Calculated properties

Task: estimate the PBE0@PBE result for the (010) surface of Mg2ZnO3 (Immm) (8.5 Å film).
Answer: calculated VBM–CBM gap 4.81 eV

Task: estimate the DFT (LDA) result for cadmium on the lithium site in cubic LiPt2 (Fd-3m) (site fraction 1/8).
Answer: N(E) within ~0.4 eV of E_F 0.396 states/eV per atom

Q: What does GFN1-xTB (tight binding) give for tetragonal SnSi2Ge5 (P-42m)?
A: The N(E) within ~0.4 eV of E_F is 0.073 states/eV per atom.

Q: What does DFT (r2SCAN) give for cubic TaMoCo4 (F-43m)?
A: The N(E) within ~0.4 eV of E_F is 1.536 states/eV per atom.

Q: What does PBE+D3(BJ) give for tin on the arsenic site in WZ AlAs (site fraction 1/18) (remark: doubtful)?
A: The total spin moment per cell is 0.491 Bohr magnetons and the largest on-site spin moment is 0.142 Bohr magnetons.

Task: estimate the DFT (LDA) result for monoclinic Ge2STe(010) (Cm) (film 8.0 angstroms in thickness).
Answer: calculated minimum direct band gap 0.798 eV

Task: estimate the PET-OMat-S (machine-learned potential) result for monoclinic Ga3Al3N4P2 (Cm).
Answer: heat of formation -0.61 eV per atom

Q: What does DFT-PBE give for rhombohedral SiGe7 (R3)?
A: The volume is 21.1 Å³ per atom.